| compound | space group | system | functional | energy of formation [eV] |
|---|---|---|---|---|
| cesium lanthanum indium bromide (CsLaIn2Br6) | R3 | neutral In vacancy defect (Vac_In) (site 1 of 2), 30-atom cell, from the pure elements | GGA-PBEsol | 1.00 |
| sodium calcium zinc oxide (Na2CaZn2O4) | C2/m | neutral Li interstitial defect (Li_i), 27-atom cell, from the pure elements | GGA-PBEsol | 0.23 |